Simulation summary

DD-RSH-CAM gives a substitutional Mo impurity at the Zn site in cubic zinc sulfide a distance from the Mo atom to its nearest neighbour, S (charge +2) of 2.30 Å, a displacement of the Mo atom from the lattice site (charge +2) of 0.06 Å, a distance from the Mo atom to its nearest neighbour, S (charge +1) of 2.34 Å, a displacement of the Mo atom from the lattice site (charge +1) of 0.14 Å, a distance from the Mo atom to its nearest neighbour, S (charge 0) of 2.40 Å and a displacement of the Mo atom from the lattice site (charge 0) of 0.01 Å.